U2SbN2 (P-3m1), (11-20) surface, 3.8 Å film / HSE06 (remark: doubtful) / conduction band minimum below the vacuum level: 3.49 eV
CsTe$_2$O$_6$ (Fd$\bar{3}$m, cubic), Cs$_\text{i}$ (q = 0) defect, 36-atom simulation cell, with respect to the elemental phases / PET-OMat-S (machine-learned potential) / E$_f$: 0.66 eV
wurtzite MgSe, Ir$_\text{Mg}$ defect, with 4.17% iridium / r2SCAN / total magnetic moment per cell: 3 Bohr magnetons / largest atomic spin magnetic moment: 1.731 Bohr magnetons
CsNiI$_3$ (P6$_3$/mmc, hexagonal), (10$\bar{1}$0) slab, 6.8 Å slab / HSE06 (remark: not the ground state) / surface formation energy: 0.07 J/m²
ordered InSe$_{0.5}$S$_{0.5}$ (Pmn2$_1$, orthorhombic), nanosheet, 1 monolayer / r2SCAN+D3(BJ) / calculated band gap E$_g$: 2.14 eV
BiSbTe$_3$ (R3m, rhombohedral), nanosheet, 2 monolayers / PET-OMAD-S+D3(BJ) (machine-learned potential) / cleavage energy E$_{cl}$: 0.77 J/m²
CeRu2P2 (I4/mmm), Se incorporated on the P sublattice (Se_P), 1 in 10 / r2SCAN (remark: doubtful) / DOS near E$_F$ (about ±0.4 eV): 1.393 states/eV per atom
MgLa$_3$Al$_2$ (P$\bar{3}$m1, trigonal), (11$\bar{2}$0) slab, 8.0 Å slab / SOGGA / DOS near E$_F$ (about ±0.2 eV): 1.078 states/eV per atom